Computed values

Calculations on L21 AlCu2Ti (under biaxial strain of +2% in the (110) plane, other dimensions fixed) with HSE06 (remark: without LO-TO splitting) yield a highest zone-center phonon of 281 cm⁻¹. With PET-MAD-S 1.6 (machine-learned potential), we obtain for Sc2GeSe4 in C2/m (remark: without LO-TO splitting) a highest zone-center phonon of 275 cm⁻¹. Calculations on triclinic Br2Cs2I4InSc in P-1 with PBEsol (remark: without LO-TO splitting) yield a highest zone-center phonon of 234 cm⁻¹. Calculations on Ga3AlBP5 in R3m with PBEsol (remark: without LO-TO splitting) yield a highest zone-center phonon of 703 cm⁻¹. With PBEsol, we obtain for K2PbSe2O8 in R-3m (-1.6% biaxial strain in the (11-20) plane) (remark: without LO-TO splitting) a highest zone-center phonon of 881 cm⁻¹. With SevenNet-0 (machine-learned potential), we obtain for rhombohedral Ba2LaO6Ru in R-3 (-0.75% isotropic strain within the (0001) plane) (remark: not the ground state; without LO-TO splitting) a highest zone-center phonon of 706 cm⁻¹. Calculations on tetragonal Hf2RhZr in P4/mmm (uniaxial strain ∥ [110]: -0.8%) with PET-MAD-S 1.6 (machine-learned potential) (remark: without LO-TO splitting) yield a highest zone-center phonon of 156 cm⁻¹. Calculations on YAlSn in P-6m2 (on the lattice of LaAlSn) with HSE06 (remark: without LO-TO splitting) yield a highest zone-center phonon of 309 cm⁻¹. With PBEsol, we obtain for In6GaP7 in R3m (remark: without LO-TO splitting) a highest zone-center phonon of 357 cm⁻¹. Calculations on Mg3N2 in P63/mmc (-0.75% biaxial strain in the (0001) plane) with LDA (remark: without LO-TO splitting) yield a highest zone-center phonon of 685 cm⁻¹. With PBEsol, we obtain for CdHgZn2Se4 in P-42m (+1.5% shear strain between [110] and [001]) (remark: without LO-TO splitting) a highest zone-center phonon of 203 cm⁻¹. Calculations on tetragonal Mg4Se2Te3Zn in I-4m2 with PBEsol (remark: without LO-TO splitting) yield a highest zone-center phonon of 305 cm⁻¹. With MACE-MPA-0 (machine-learned potential), we obtain for Lu2Mn3NiSn4 in C222 (remark: without LO-TO splitting) a highest zone-center phonon of 222 cm⁻¹. Calculations on orthorhombic C4CaY in Cmmm (under uniaxial strain of +3% in the [001] direction, other dimensions fixed) with HSE06 (remark: without LO-TO splitting) yield a highest zone-center phonon of 1869 cm⁻¹. With SevenNet-l3i5 (machine-learned potential), we obtain for hexagonal AuHg4Zr in P6/mmm (remark: without LO-TO splitting) a highest zone-center phonon of 113 cm⁻¹. With HSE06, we obtain for orthorhombic NbW2 in Cmmm (remark: without LO-TO splitting) a highest zone-center phonon of 259 cm⁻¹. Calculations on tetragonal Hf2IrTa in P4/mmm (at the lattice parameters of Hf2TaNi) with optPBE-vdW (remark: without LO-TO splitting) yield a highest zone-center phonon of 179 cm⁻¹. Calculations on rhombohedral BaF2Sr in R-3m (-1.5% isotropic strain within the (0001) plane) with HSE12s (remark: without LO-TO splitting) yield a highest zone-center phonon of 280 cm⁻¹. Calculations on Fe2Zn2Ge in P-3m1 with PBEsol (remark: without LO-TO splitting) yield a highest zone-center phonon of 308 cm⁻¹. With r2SCAN, we obtain for L12 CrPt3 in Pm-3m (-0.75% isotropic strain within the (001) plane) (remark: without LO-TO splitting) a highest zone-center phonon of 215 cm⁻¹. Calculations on RbYLuF7 in Amm2 (on the lattice of CsYLuF7) with PBEsol (remark: without LO-TO splitting) yield a highest zone-center phonon of 486 cm⁻¹. Calculations on HfTi2SiC4 in P3m1 (+0.8% biaxial strain in the (0001) plane) with r2SCAN+D3(BJ)-ATM (remark: without LO-TO splitting) yield a highest zone-center phonon of 829 cm⁻¹. With PET-OMat-S (machine-learned potential), we obtain for tetragonal AlMn2Pb in I4mm (at the lattice parameters of Mn2AlGe) (remark: without LO-TO splitting) a highest zone-center phonon of 449 cm⁻¹. With PET-OMat-S (machine-learned potential), we obtain for tetragonal FeNiPt2 in P4/mmm (-0.5% isotropic strain within the (001) plane) (remark: without LO-TO splitting) a highest zone-center phonon of 223 cm⁻¹. With PET-OMat-S (machine-learned potential), we obtain for rhombohedral BeHg3S2Te2 in R3m (at the lattice parameters of BeCd3S2Te2) (remark: without LO-TO splitting) a highest zone-center phonon of 572 cm⁻¹. With MACE-MPA-0 (machine-learned potential), we obtain for cubic CrFeTi2 in Fm-3m (remark: without LO-TO splitting) a highest zone-center phonon of 250 cm⁻¹. With PET-MAD-S 1.6 (machine-learned potential), we obtain for Sr3CaBr8 in I4/mmm (+3% uniaxial strain along [001]) (remark: without LO-TO splitting) a highest zone-center phonon of 164 cm⁻¹. With LDA, we obtain for cubic perovskite YAlO3 in Pm-3m (remark: without LO-TO splitting) a highest zone-center phonon of 818 cm⁻¹. With PBEsol, we obtain for tetragonal AgTi2 in I4/mmm (remark: without LO-TO splitting) a highest zone-center phonon of 296 cm⁻¹. With PBEsol, we obtain for trigonal Ag3KSe2 in P-3m1 (remark: without LO-TO splitting) a highest zone-center phonon of 272 cm⁻¹. With PET-OMat-S (machine-learned potential), we obtain for rhombohedral Al2BGa2P5 in R3m (remark: without LO-TO splitting) a highest zone-center phonon of 713 cm⁻¹. Calculations on LaFCl2 in C2/c with PBEsol (remark: without LO-TO splitting) yield a highest zone-center phonon of 426 cm⁻¹.